At the r2SCAN+rVV10 level, an unsupported ultrathin film of alpha-phase Al2O3 (corundum, R-3c) consisting of 12 cation layers parallel to (10-10) (indexed with a = 4.8 Å, b = 4.8 Å, c = 13.0 Å, no adsorbates) (remark: not checked against measurements) shows a mean Bader charge of the cations in cation layer 1, counted inward from the surface and averaged over the two faces of 2.49 e, a mean Bader charge of the cations in cation layer 2, counted inward from the surface and averaged over the two faces of 2.51 e, a mean Bader charge of the cations in cation layer 3, counted inward from the surface and averaged over the two faces of 2.51 e, a mean Bader charge of the cations in cation layer 4, counted inward from the surface and averaged over the two faces of 2.52 e, a mean Bader charge of the cations in cation layer 5, counted inward from the surface and averaged over the two faces of 2.52 e and a mean Bader charge of the cations in cation layer 6, counted inward from the surface and averaged over the two faces of 2.52 e.
According to rev-vdW-DF2//r2SCAN+rVV10, the reaction B2H6 → B2H5* + H* (in which further bonds part too, opening one of the surface's Si-O bonds) on dried amorphous SiO2, with strained, exposed Si and 1.4 free OH per nm² (1.45 nm² cell) (remark: not checked against measurements; one patch of a glass that a learned potential made; other bonds change too; the slab has a lower form) has a reaction energy to the adsorbed products, relative to the separated reactants of -1.53 eV.